First-principles data

According to r2SCAN, BiRhTe (P213) has a V/N of 23.6 Å³/atom.